First-principles data

## Ti4AuC2As (P-6m2), neutral As-on-Au antisite, 32-atom cell, from the pure elements
OFR2 results
remark: doubtful: it includes the strain energy of another functional's geometry
formation energy: -0.7 eV

## monoclinic Rh<sub>3</sub>PtGa<sub>2</sub> (#10), V<sub>Rh</sub><sup>0</sup> (12-fold site), 24-atom host supercell, chemical potentials taken from the elemental phases
PET-OMat-S (machine-learned potential) results
formation energy: 1.0 eV

## monoclinic Hf<sub>3</sub>SnO<sub>8</sub> (#12), V<sub>Hf</sub><sup>0</sup> (site 1 of 2), 36-atom host supercell, chemical potentials taken from the elemental phases
SevenNet-0 (machine-learned potential) results
formation energy: 16.9 eV

## tetragonal InGa<sub>3</sub>P<sub>2</sub>Sb<sub>2</sub> (#115), P<sub>Sb</sub><sup>0</sup>, 32-atom host supercell, chemical potentials taken from the elemental phases
TM results
remark: doubtful: it includes the strain energy of another functional's geometry
formation energy: -0.3 eV